Calculated properties

Within r²SCAN, an O atom (neighbours Zn at 1.90 Å (which has 4 O), Zn at 2.00 Å (4 O), Zn at 2.02 Å (5 O), Zn at 2.10 Å (4 O); 2.6 Å from the defect) at interstitial H (charge -1; as H on metal; nearest metals Zn at 1.7 Å, Zn at 1.7 Å, Zn at 2.4 Å, Zn at 2.5 Å and Zn at 3.0 Å) in amorphous InGaZnO4 cooled from the melt at 270 K/ps (remark: not checked against measurements; a learned potential made the glass; usually not the lowest form at this charge; without the cell's charged background, about 0.2 eV higher per unit of positive charge; with the core hole its sign may differ) is found to have an initial-state O 1s binding-energy shift (relative to its element's mean in the defect-free film) of -0.77 eV and an initial-state O 1s binding-energy shift (relative to the same atom without the defect) of -1.21 eV.
the gas-phase reaction MoO2(OMe)2 → MoO2(OMe) + OMe was studied in PBE0-D3(BJ) (remark: not checked against measurements), where its bond dissociation enthalpy at 298 K equals 389.4 kJ/mol and its reaction entropy at 298 K and 1 bar equals 180 J/(mol K).
The etch step (*O)3Si(CF3) + HF(g) → (*O)2SiF(CF3) + *OH (HF breaking the Si-O back bond) on α-cristobalite SiO2(101) at a single-silanol coverage of 4.9 groups/nm² (1.63 nm² cell) was studied in r2SCAN+rVV10, where its change in the cell's outward dipole (with the products adsorbed, from the surface before the step) equals 0.03 e Å.
Within PBEsol on r2SCAN geometries, dissolved Na in TiN in Fm-3m (rich limits set by the pure elements or spontaneous vacancies, ignoring other compounds) (remark: not checked against measurements) is found to have an equilibrium activation energy of diffusion as an interstitial, from its most stable site (Ti-rich) of 8.49 eV and an equilibrium activation energy of diffusion as an interstitial, from its most stable site (N-rich) of 11.03 eV.
Within harmonic transition-state theory on rev-vdW-DF2, CHCCCH dissociation (CHCCCH* → 2 CHC*) on the Si termination of IrSi(011) (b < a < c setting) (remark: this method missed its lab check on barriers; the barrier may be too low, as DFT didn't follow the whole path) is found to have a log10 of the forward rate constant in s⁻¹ (200 °C) of -4.8, a log10 of the forward rate constant in s⁻¹ (300 °C) of -1.5, a log10 of the forward rate constant in s⁻¹ (400 °C) of 0.8, a log10 of the backward rate constant in s⁻¹ (300 °C, per site at unit coverages) of 3.7 and a log10 of the reaction probability per collision from the gas (300 °C) of 0.0.
Within RPBE, the interfacial boron interstitial in coincidence-matched Al3Sc(111)/Ti(0001) (one solute atom per 0.87 nm², matched at 1:4 surface cells, rotated by 0°, Ti strained by -1.6% and -1.6%) (remark: not checked against measurements; an idealized interface, with no sites tried inside the Ti) is found to have a segregation energy from an interstitial site in bulk Al3Sc (negative if bound) (most stable site) of -1.09 eV.
the electron-induced dipolar dissociation of gaseous IrO2F into O⁻ and IrOF⁺ was studied in r2SCAN-D4//ωB97X-D3(BJ) (remark: not checked against measurements), where its thermochemical threshold energy at 0 K equals 13.87 eV.
Tungsten-site ruthenium (RuW) in WO3 in P21/c was studied in HSE06 (remark: less sure for a partly filled d or f shell; a lower state may be missing; a charge may not be stable; the host's gap is unsure), where its transition level above valence band (-2/-3) equals 2.79 eV and its transition level below conduction band (-2/-3) equals 0.33 eV.